{"compound": "gaseous C3H6", "system": "name: propene", "method": "binary-encounter-Bethe (BEB) theory on G0W0 levels//ωB97X-D3(BJ)", "remark": "not checked against measurements", "electron-impact TICS at 70 eV [Å²]": 8.34, "electron-impact TICS at 100 eV [Å²]": 8.08, "electron-impact TICS at 200 eV [Å²]": 6.34, "electron-impact TICS at 500 eV [Å²]": 3.68, "electron-impact TICS at 1000 eV [Å²]": 2.22}
{"compound": "gaseous TeEtF", "system": "name: ethylfluorotellurium", "method": "binary-encounter-Bethe (BEB) theory on G0W0 levels//ωB97X-D3(BJ)", "remark": "not checked against measurements", "electron-impact TICS at 70 eV [Å²]": 12.1, "electron-impact TICS at 100 eV [Å²]": 11.7, "electron-impact TICS at 200 eV [Å²]": 9.19, "electron-impact TICS at 500 eV [Å²]": 5.38, "electron-impact TICS at 1000 eV [Å²]": 3.26}